Calculated properties

Formula, Space group, Theory, Remark, ΔE_mix vs. P1̄ InSb₂Te and P1̄ InBi₂Te [meV atom⁻¹]
In₂BiSb₃Te₂, "P1, triclinic", HSE, doubtful: it includes the strain energy of another functional's geometry, -3.426